According to rSCAN, ordered Ga0.5Al0.5As0.5Sb0.5 [P3m1] has a frequency of the lowest Γ-point optical mode (negative values denote imaginary frequencies) of 53.39 cm⁻¹.

At the HSEsol level, GaBP2 [R3m] shows a calculated electronic band gap of 1.1 eV.

According to LDA, LaYCo6Sn4 [P6/mmm] has a calculated electronic band gap of 0.0 eV.

According to LDA, ordered Sn0.125Si0.875 [P-43m] (biaxially strained by -1% in the (001) plane) has a frequency of the lowest Γ-point optical mode (negative values denote imaginary frequencies) of 88.17 cm⁻¹.